Formula  Symmetry  Method  Calculated E_g^dir [eV]  Calculated band-gap energy (incl. SOC) [eV]
BaAs2Se4  P21/c  hybrid DFT (HSE06)  1.84  1.69